Zr$_{2}$Pt$_{2}$GaSb (I$\bar{4}$2d), +2.4% uniaxial strain along [110] | HSE06 | calculated direct gap E$_{g}$,dir: 1.281 eV